First-principles data

compound & space group & case & theory & cubic-to-harmonic force ratio in percent at classical thermal displacements & % of heat-carrying phonon scattering from 4ph processes & coherences' conductivity κC as a percentage of total lattice thermal conductivity \\
\hline
MgInCr4Se8 & F-43m & at 600 K & r2SCAN meta-GGA & 27 & 8 & 7 \\